formula & case & method & remark & result \\
\hline
amorphous InGaZnO4 & O atom (of a hydroxyl; neighbours Ga at 1.96 Å (which has 5 O), Zn at 2.15 Å (5 O), In at 2.63 Å (4 O); H at 0.965 Å; 0.97 Å from the defect) at interstitial H (charge -1; as a hydroxyl; nearest metals Ga at 2.5 Å, Zn at 2.7 Å, In at 3.0 Å, In at 3.2 Å and Zn at 3.6 Å) & r2SCAN ΔSCF & a learned potential made the glass; metals trap two of the electrons, and in HSE06 such forms are almost never as stable as charge +1; includes a lasting rearrangement of the glass; without the cell's charged background, about 0.2 eV higher per unit of positive charge & ΔBE(O 1s) relative to the O mean in the defect-free film 1.74 eV \\
hydroxylated α-cristobalite SiO$_2$(101) (single silanols, 4.9 OH/nm²) & O atom (in CHCl2HfO2; bonded to C and Hf; one of 2 alike) of the adsorbed product of the step O-HfCl3* + HCOOH → O-HfCl2(O2CH)* + HCl (earlier: HfCl4 binds at O-H and loses Cl as HCl), surface coverage 0.61 nm⁻² & PBEsol ΔSCF on r2SCAN+rVV10 geometries & not checked against measurements; the product may have lower forms & O 1s XPS chemical shift referenced to the O atom bonded to C in the free HCOOH molecule -0.43 eV \\